| compound | system | functional | remark | result |
|---|---|---|---|---|
| bare Cu(100) | reaction [C6H6N]* + Ru(EtCp)2 → EtCp* + [C6H6N]Ru(EtCp) (Ru(EtCp)2 = bis(ethylcyclopentadienyl)ruthenium) at a full inhibitor layer of aniline (bound by aniline → C6H6N* + ½ H2; 3.9 per nm²), 1.01 nm² cell | rev-vdW-DF2//r2SCAN+rVV10 | not checked against measurements; a higher saddle may lie on the way; a surface atom is drawn up, over an unknown barrier; an inhibitor lifts off the surface, over an unknown barrier; from a constrained structure, not a true saddle; the true top may be higher | energy of the transition state with respect to the separated reactants 3.43 eV |
| bare W(110) | reaction [C2H3O2]* + MoO2(acac)2 → acac* + [C2H3O2]MoO2(acac)* (MoO2(acac)2 = bis(acetylacetonato)dioxomolybdenum) at a full inhibitor layer of acetic acid (bound by AcOH → C2H3O2* + ½ H2; 7.4 per nm²), less one molecule per cell,, 1.48 nm² cell, gas at 10 Pa | transition-state theory on r2SCAN+rVV10 | not checked against measurements; from a constrained structure, not a true saddle; its electronic state is in doubt; with estimated vibrations | base-10 logarithm of the Arrhenius A factor for reaction from the adsorbed precursor state in s⁻¹ at 250 °C 8.8; log10 of the rate constant from the adsorbed state in s⁻¹ at 250 °C -53.2 |
| a-HfO2 (6.7 OH/nm²) | reaction O-H* + HfCp(NMe2)3 → O-Hf(C5H5)(NMe2)2* + HNMe2 (HfCp(NMe2)3 = (cyclopentadienyl)tris(dimethylamido)hafnium) at a full inhibitor layer of acetic acid (bound by AcOH + OH* → C2H3O2* + H2O; 6.7 per nm²), less one molecule per cell,, 1.19 nm² slab cell, gas phase at 10 Pa | transition-state theory on rev-vdW-DF2//r2SCAN+rVV10 | not checked against measurements; a surface atom is drawn up, over an unknown barrier; from a constrained structure, not a true saddle; one patch of a glass that a learned potential made; other bonds change too; the inhibitors move aside, over an unknown barrier; the top may be a constrained point on the way into the layer; with estimated vibrations | lg(k_rev/s⁻¹), T = 250 °C -4.0 |
| pristine TiN(100) | ZrCl4 adsorbed on a full inhibitor layer of aniline (bound by aniline → C6H6N* + ½ H2; 4.5 per nm²), 1.78 nm² slab cell, gas phase at 10 Pa | transition-state theory on optB88-vdW//r2SCAN+rVV10 | not checked against measurements; with estimated vibrations | log10 of the equilibrium fractional coverage by the intact molecule at 250 °C, ignoring reactions -10.2 |
| a-SiO2 (4.1 OH/nm²) | reaction O-[C3H9Si]* + LaCp3 → O-La(C5H5)2* + [C3H9Si]C5H5 (LaCp3 = tris(cyclopentadienyl)lanthanum) at a full inhibitor layer of (dimethylamino)trimethylsilane (bound by SiMe3(NMe2) + H* → SiC3H9* + C2H7N; 2.8 per nm²), 1.45 nm² slab cell, gas phase at 10 Pa | transition-state theory on rev-vdW-DF2//r2SCAN+rVV10 | not checked against measurements; a higher saddle may lie on the way; from a constrained structure, not a true saddle; one patch of a glass that a learned potential made; the slab has a lower form; the true top may be higher; with estimated vibrations | base-10 logarithm of the per-site net rate in s⁻¹ at 150 °C, assuming no competing reactions -23.2; base-10 logarithm of the per-site net rate in s⁻¹ at 250 °C, assuming no competing reactions -19.1; base-10 logarithm of the per-site net rate in s⁻¹ at 350 °C, assuming no competing reactions -16.3 |
| Ru(10-10) (clean surface) | reaction MoCl5 → MoCl4* + Cl* at a full inhibitor layer of aniline (bound by aniline → C6H6N* + ½ H2; 3.3 per nm²), 0.92 nm² slab cell, gas phase at 10 Pa | transition-state theory on optB88-vdW//r2SCAN+rVV10 | not checked against measurements; each molecule is taken to wait as the bound ion; its electronic state is in doubt; r2SCAN+rVV10's magnetism here may be an artefact; the adsorbed precursor is ionized, so this holds only at about one per cell; the inhibitors move aside, over an unknown barrier; the product can fall back, so it assumes a further step that takes 1 s; with estimated vibrations | base-10 logarithm of the per-site net rate in s⁻¹ at 250 °C, assuming no competing reactions -11.3; base-10 logarithm of the per-site net rate in s⁻¹ at 400 °C, assuming no competing reactions -9.5; base-10 logarithm of the per-site net rate in s⁻¹ at 550 °C, assuming no competing reactions -10.3 |